DFT results

When Si(CH3)(N(C(CH3)(NCH3))(CH3))/Co(0001) is calculated with rev-vdW-DF2, the shortest N–Co bond length between adsorbate and surface is 2.01 angstrom, the shortest Si–Co bond length between adsorbate and surface is 2.20 angstrom, the maximum C-N bond length within the adsorbate is 1.48 angstrom, the C-C bond length of the adsorbed species is 1.50 angstrom, the nitrogen–silicon bond length in the adsorbate is 1.92 angstrom and the silicon–carbon bond length in the adsorbate is 1.89 angstrom.